* Nb3Se4 (space group P63/m): r²SCAN ε″ (interband, 0.5 eV) 8.8, ε″ (interband, 0.75 eV) 4.6, ε″ (interband, 1 eV) 5.7, ε″ (interband, 1.25 eV) 8.2, ε″ (interband, 1.5 eV) 14, ε″ (interband, 2 eV) 11
* Li2PtP (space group R3m): r²SCAN ε″ (interband, 0.5 eV) 0.02, ε″ (interband, 0.75 eV) 0.49, ε″ (interband, 1 eV) 4.0, ε″ (interband, 1.25 eV) 17, ε″ (interband, 1.5 eV) 10, ε″ (interband, 2 eV) 5.4
* CaIrSn (space group P-62m): r²SCAN ε″ (interband, 3 eV) 9.9, ε″ (interband, 5 eV) 7.0
* HfNb2Mn (space group Immm): r²SCAN ε″ (interband, 3 eV) 23, ε″ (interband, 5 eV) 12
* ScPdGa5 (space group P4/mmm): r²SCAN ε″ (interband, 0.5 eV) 47, ε″ (interband, 0.75 eV) 31, ε″ (interband, 1 eV) 27, ε″ (interband, 1.25 eV) 26, ε″ (interband, 1.5 eV) 25, ε″ (interband, 2 eV) 29
* Ir8PdZnB6 (space group Pmmm): r²SCAN ε″ (interband, 3 eV) 15, ε″ (interband, 5 eV) 11
* ordered Hf0.25Ti0.75 (space group Pmmn): r²SCAN ε″ (interband, 3 eV) 16, ε″ (interband, 5 eV) 8.9
* AgZnGa (space group I4mm): r²SCAN ε″ (interband, 0.5 eV) 56, ε″ (interband, 0.75 eV) 57, ε″ (interband, 1 eV) 46, ε″ (interband, 1.25 eV) 36, ε″ (interband, 1.5 eV) 25, ε″ (interband, 2 eV) 21
* La8RhAg2 (space group C2/m): r²SCAN ε″ (interband, 0.5 eV) 93, ε″ (interband, 0.75 eV) 63, ε″ (interband, 1 eV) 48, ε″ (interband, 1.25 eV) 37, ε″ (interband, 1.5 eV) 29, ε″ (interband, 2 eV) 18
* SrAu2Sn2 (space group I4/mmm): r²SCAN ε″ (interband, 3 eV) 14, ε″ (interband, 5 eV) 5.5
* La6RhPd5 (space group Immm): r²SCAN ε″ (interband, 0.5 eV) 18, ε″ (interband, 0.75 eV) 6.6, ε″ (interband, 1 eV) 4.8, ε″ (interband, 1.25 eV) 9.2, ε″ (interband, 1.5 eV) 16, ε″ (interband, 2 eV) 20
* Hf4Ti3 (space group P63/m): r²SCAN ε″ (interband, 3 eV) 17, ε″ (interband, 5 eV) 8.1